Calculated properties

With RPBE ΔSCF on r²SCAN+rVV10 geometries, we obtain for an Al atom (in C4H10AlO; bonded to O and C, and to 2 Al of the surface) of the adsorbed product of the step AlMe2(OiPr) → AlMe(OiPr)* + Me* on clean Al(111) (coverage 0.91 per nm²) (remark: not checked against measurements; the product may have lower forms) a core-level Al 2p3/2 binding-energy shift (relative to Al bonded to O and 2 C in gaseous AlMe2(OiPr), after adding the adsorbate-free surface's work function) of -2.38 eV.
Calculations on an Al atom (bonded to 3 Cl, and to F of the surface) of intact adsorbed AlCl3 on (0001) face of beta-Si3N4 with surface densities of 6.0 nm⁻² F and 6.0 nm⁻² NH (coverage 0.67 per nm²) with PBEsol ΔSCF on r²SCAN+rVV10 geometries (remark: not checked against measurements) yield a XPS chemical shift of Al 2p3/2 vs. Al bonded to 3 Cl in AlCl3(g) of -1.70 eV.
Calculations on an Al atom (bonded to 3 Cl, and to O of the surface) of intact adsorbed AlCl3 on fluorinated (001) surface of monoclinic HfO2 with a bridging F coverage of 7.6 nm⁻² (coverage 0.95 per nm²) with HSE06 ΔSCF on r²SCAN+rVV10 geometries (remark: not checked against measurements; one of several forms of this termination; the surface is metastable, as it has a lower form) yield a XPS chemical shift of Al 2p3/2 vs. Al bonded to 3 Cl in AlCl3(g) of -1.88 eV.
Calculations on a surface Al atom (bonded to F and 4 O, and to I of the adsorbate; 1.9 Å below the adsorbate-free surface's top heavy atom) beside intact adsorbed SiH2I2 on a-Al2O3 with F coverage of 7.2 nm⁻² (coverage 0.90 per nm²) with HSE06 ΔSCF on r²SCAN+rVV10 geometries (remark: its lab check passed, but had no case like this; one small patch, and a learned potential made the glass; the surface is metastable, as it has a lower form) yield an Al 2p3/2 BE shift from the substrate signal of 0.59 eV.
With HSE06 ΔSCF on r²SCAN+rVV10 geometries, we obtain for a surface Al atom (bonded to 3 N, and to O of the adsorbate; 1.8 Å below the adsorbate-free surface's top heavy atom) beside reacted acetic acid (split into C2H3O2 (on Al) and H (on O)) on AlN(0001), with OH on three in four of the top Al atoms and H2O on the rest (coverage 1.00 per nm²) (remark: its lab check passed, but had no case like this; the slab has an unscreened polarization field; the surface is metastable, as it has a lower form; the slab's own field lowers the top's lines by roughly 0.55 eV against the substrate's; other products may be lower) an Al 2p3/2 BE shift from the substrate signal of 0.18 eV.
Calculations on an Al atom (bonded to 2 C and Cl, and to N of the surface) of intact adsorbed AlMe2Cl on bare GaN(10-10) (coverage 1.01 per nm²) with HSE06 ΔSCF on r²SCAN+rVV10 geometries (remark: not checked against measurements; at best metastable, as a reacted form is lower) yield a chemical shift of the aluminum 2p3/2 binding energy relative to aluminum bound to 2 C and Cl in vapour-phase dimethylaluminium chloride of -2.60 eV.
With r²SCAN ΔSCF on r²SCAN+rVV10 geometries, we obtain for an Al atom (in C4H10AlO; bonded to O and C, and to 3 Cu of the surface) of the adsorbed product of the step AlMe2(OiPr) → AlMe(OiPr)* + Me* on clean Cu(111) (coverage 1.14 per nm²) (remark: not checked against measurements; the product may have lower forms) a core-level Al 2p3/2 binding-energy shift (relative to Al bonded to O and 2 C in gaseous AlMe2(OiPr), after adding the adsorbate-free surface's work function) of -1.75 eV, an initial-state part of the Al 2p3/2 shift (relative to Al bonded to O and 2 C in gaseous AlMe2(OiPr), after adding the adsorbate-free surface's work function) of 1.38 eV and a final-state (screening) part of the Al 2p3/2 shift (relative to Al bonded to O and 2 C in gaseous AlMe2(OiPr), after adding the adsorbate-free surface's work function) of -3.13 eV.